When Ba2In5Pt3 (Ibam, No. 72) is calculated with r²SCAN, the In 5p electron count per atom (filled states) is 2.2 and the centroid of the occupied In 5p PDOS (E_F = 0) is -2.88 eV.
When Cu2HfS2Se (C2/m, No. 12) is calculated with r²SCAN, the VB1–VB2 splitting is 0.25 eV.
When InLa8Zn2 (C2/m, No. 12) is calculated with r²SCAN, the maximum ρλ over the transport axes is 28.7 ×10⁻¹⁶ Ω m².
When PtRh3W (P-1, No. 2) is calculated with r²SCAN, the plasma frequency is 4.05 eV, the √⟨v_F²⟩ is 3.10 ×10⁵ m/s, the ρ·λ is 10.0 ×10⁻¹⁶ Ω m², the lowest free-carrier plasma energy is 3.49 eV, the maximum plasma frequency is 4.60 eV and the best-axis ρλ is 8.09 ×10⁻¹⁶ Ω m².
We ran r²SCAN on Cr2Na2Se6V (C2/m, No. 12) and found that its theoretical E_gap is 0.0 eV.
We ran r²SCAN on Ni2ScTi2 (P4/mbm, No. 127) and found that its mean imaginary part of the interband dielectric function from 800 to 2500 nm is 48.
When Cs2I6PbSn (P4/mmm, No. 123) is calculated with r2SCAN+rVV10, the heat of formation is -1.1 eV atom⁻¹.
We ran r2SCAN+U on AmCe6O12 (R-3, No. 148) and found that its magnetization M is 0.5 μB per atom.